Computed values

## EtSH adsorbed on chlorinated rutile TiO2(110), with 2.6 terminal Cl and 2.6 bridging Cl per nm², molecular adsorption, coverage 0.87 nm⁻²
r2SCAN+rVV10 results
net Bader charge on the adsorbate: 0.14 e
vacuum level shift on adsorption: -0.52 eV

## a-SiO₂ with a surface OH coverage of 4.1 per nm², reaction O-H* + Ru(tmm)(CO)3 → O-Ru(CO)3(tmm·H)* (Ru(tmm)(CO)3 = tricarbonyl(trimethylenemethane)ruthenium) at a full inhibitor layer of (3-aminopropyl)triethoxysilane (bound by APTES + H* → SiC7H18NO2* + C2H6O; 1.4 per nm²), less one molecule per cell,, lateral cell area: 1.45 nm²
HSE06-D3(BJ)//r2SCAN+rVV10 results
remark: not checked against measurements; from a constrained structure, not a true saddle; one patch of a glass that a learned potential made; the slab has a lower form
transition-state energy (relative to the separated reactants): 0.73 eV
activation barrier (from the adsorbed state): 1.61 eV
shift of the transition-state energy by the inhibitor (inhibited less uninhibited surface, each at its best site): 0.61 eV

## clean a-Al₂O₃, reaction Al* + 3 HCl(g) + 2 CO(g) → Al vacancy holding 3 H + AlCl3(CO)2(g) at a top Al atom (originally bonded to 3 O), lateral cell area of 1.11 nm²
rev-vdW-DF2//r2SCAN+rVV10 results
remark: not checked against measurements; one patch of a glass that a learned potential made
overall reaction energy per atom removed: -2.75 eV

## single aluminum atom adsorbed on the Al/Sc-terminated (111) facet of Al₃Sc in the L12 phase, ideal bulk-truncated surface
PBEsol + transition-state theory with r2SCAN vibrations results
remark: the same calculation in r2SCAN missed its lab check on pure metals' adatoms
log10 of the defect's own diffusion coefficient in cm²/s at 300 °C: -9.2
log10 of the surface mass-transport diffusivity δD in cm³/s at 100 °C (stoichiometric crystal): -27.6
log10 of the surface mass-transport diffusivity δD in cm³/s at 300 °C (stoichiometric crystal): -21.7
log10 of the surface mass-transport diffusivity δD in cm³/s at 400 °C (stoichiometric crystal): -20.0

## Cl_O defect in a-Ga-Zn-O (Ga/Zn = 1/2), charge -1, as a chloride ion, with two electrons trapped near it, with Cl bonded to Zn at 2.44 Å, Zn at 2.50 Å, Zn at 2.54 Å, Zn at 2.76 Å
r²SCAN results
remark: a learned potential made the glass; in a larger cell the conduction band may take its electrons; the ion has left its site, so it's more like an interstitial near a neutral vacancy
highest harmonic wavenumber of the defect's atoms, with the host held: 228 cm-1
Bader charge of that Cl: -0.69 e

## GaEt3 adsorbed on Si(111), with one H on each top Si atom, molecular adsorption, coverage 0.87 nm⁻²
r2SCAN+rVV10 results
shortest nonbonded distance from adsorbate Ga to surface H: 2.25 Å

## a-InGaZnO (In:Ga:Zn = 4:1:1), Zn atom (bonded to 4 O; 3.80 Å from the defect) at an O vacancy holding one H (charge -1; as H on metal; the missing O was bonded to 3 In and 1 Ga; nearest metals In at 2.2 Å, In at 2.2 Å, Ga at 2.6 Å, In at 2.9 Å and In at 3.0 Å)
HSE06 on r2SCAN geometries results
remark: such values missed their lab check; a learned potential made the glass; metals trap two of the electrons, and in HSE06 such forms are almost never as stable as charge +1; includes a lasting rearrangement of the glass
quadrupole coupling C_Q of ⁶⁷Zn: 29.6 MHz

## surface-bound CH₂NH on PtSi (011) in the b < a < c axis setting, Si-terminated
detailed balance with unit sticking on optB88-vdW//rev-vdW-DF2 results
remark: the same calculation in rev-vdW-DF2 missed its lab check on binding energies
log10 of the desorption rate constant in s⁻¹ (200 °C): -3.1
log10 of the desorption rate constant in s⁻¹ (300 °C): 0.4
log10 of the desorption rate constant in s⁻¹ (400 °C): 2.8

## Si₂ON₂ (disilicon dinitride oxide) (space group Cmc2₁, #36), Cr_{Si}
r2SCAN with HSE06 band edges results
remark: this method missed its lab check on levels
zero phonon line (hole capture at charge -1): 3.73 eV
relaxation energy (hole capture at charge -1): 1.11 eV
mean phonon energy (hole capture at charge -1): 87 meV
lower bound on the Huang Rhys factor (hole capture at charge -1): 12.7
classical barrier to nonradiative capture (hole capture at charge -1): 1.56 eV
emission width at 300 K (hole capture at charge -1): 0.76 eV

## YPb₂ (space group Cmcm, #63), at the r2SCAN equilibrium geometry, lattice constants ordered c < a < b
HSE06 + Boltzmann transport with a constant mean free path results
remark: the same calculation in r2SCAN missed its lab check
apparent carrier density from the size of the mean Hall coefficient at 295 K: 18.7 ×10²² cm⁻³
Hall mobility at 295 K per nm of mean free path: 0.220 cm²/(V s)

## antipolar orthorhombic (Pbca) Hf0.5Zr0.5O2 with Ga on 6.25% of the cation sites and compensating vacancies on 1.56% of the O sites, clamped to the polar phase's (111) plane at -2% biaxial strain, in its own lowest orientation, one quasi-random Hf15Zr15Ga2O63 cell
r²SCAN results
remark: not checked against measurements; the monoclinic phase is strongly distorted
energy relative to the monoclinic film: 8.9 meV per formula unit

## C (carbon) (space group Fd-3m, #227), (Mg_{C} + B_{C}) complex, energetically preferred configuration in each charge state
HSE results
transition level above valence band (0/-1): 2.13 eV
pressure coefficient of the transition level's height above the valence band (0/-1): 3 meV/GPa
pressure coefficient of the transition level's depth below the conduction band (0/-1): 3 meV/GPa

## amorphous In-Ga oxide (In:Ga = 1:5), O atom (bonded to 1 In and 2 Ga; 2.70 Å from the defect) at an O vacancy (charge 0; the missing O was bonded to 3 Ga; nearest metals Ga at 1.5 Å, Ga at 1.6 Å, Ga at 2.2 Å, Ga at 3.5 Å and Ga at 3.9 Å)
HSE06 on r2SCAN geometries results
remark: such values missed their lab check; a learned potential made the glass
quadrupole coupling C_Q of ¹⁷O: 5.90 MHz

## gas-phase reaction ZrCl3(NMe2) → ZrCl3 + NMe2
a collision-limit estimate on CCSD(T)//PBE0-D3(BJ) results
remark: not checked against measurements
log10 of an upper bound on the high-pressure rate constant in s⁻¹ (200 °C): -23.2
log10 of an upper bound on the high-pressure rate constant in s⁻¹ (300 °C): -15.9
log10 of an upper bound on the high-pressure rate constant in s⁻¹ (400 °C): -10.7

## reaction NClBr(g) + e⁻ → NCl⁺(g) + Br⁻(g) + e⁻
r2SCAN-D4//ωB97X-D3(BJ) results
remark: not checked against measurements
thermochemical threshold energy at 0 K: 9.22 eV

## the 180° domain wall on (010) in polar orthorhombic (Pca21) Hf0.964La0.018Ta0.018O2, with the tetragonal pattern reversed and the polar layers in register, which is locally Pbca, one random arrangement of 168 sites
HSE06 on r2SCAN+rVV10 geometries results
remark: not checked against measurements
wall energy: -8 mJ/m²